First-principles data

At the DFT (r2SCAN) level, Ca3IrN3 (space group Cmcm) shows a bulk over shear modulus of 1.73, a longitudinal sound speed of 5.67 km/s, a transverse sound speed of 3.24 km/s, a mean sound speed of 3.60 km/s, a Debye temperature of 430 K and a minimum lattice thermal conductivity of 1.1 W/(m K).
At the DFT (r2SCAN) level, CaZrRh (space group P4/nmm) shows a width of hyperbolic range of 0.05 eV and a mean interband ε2 from 800 to 2500 nm of 20.
According to DFT (r2SCAN), Rb2YGaSi4O12 (space group C2/c) has an electrons per atom (filled shells, Rb 4p) of 6.0, a band centre from the valence band top (filled shells, Rb 4p) of -8.61 eV, an electrons per atom (filled shells, Y 4d) of 1.1, a band centre from the valence band top (filled shells, Y 4d) of -2.40 eV, an electrons per atom (filled shells, Ga 4s) of 0.5 and a band centre from the valence band top (filled shells, Ga 4s) of -6.42 eV.
At the r2SCAN+U level, AgCo(SeO4)2 (space group C2/m) shows a largest spin moment within a sphere of 2.62 μB.